* Ga5As3Sb2 [Cm], -1.5% biaxial strain in the (001) plane: DFT (PBE) maximum distance from As to its first-shell neighbors 2.515 angstrom, lattice strain Δd/d0 of the (001) planes 1.096 %
* orthorhombic Ga2AlAs3 [Imm2], -1% equibiaxial strain in (001): DFT (PBEsol) maximum distance from As to its first-shell neighbors 2.451 angstrom, lattice strain Δd/d0 of the (001) planes 0.938 %
* orthorhombic ordered AlP0.25As0.75 [Pmm2], +3% equibiaxial strain in (001): DFT (PBEsol) maximum distance from As to its first-shell neighbors 2.492 angstrom, lattice strain Δd/d0 of the (001) planes -3.200 %
* TaNbAsP [Pmm2], +1.5% biaxial strain in the (001) plane: r2SCAN meta-GGA maximum distance from As to its first-shell neighbors 2.627 angstrom, lattice strain Δd/d0 of the (001) planes -1.267 %